[PBEsol] TiTaReAu in P4/nmm: calculated density = 15.70 g/cm3, ΔE vs. competing phases = 137 meV/atom, total density of states (TDOS) at E_F = 0.73 per eV per atom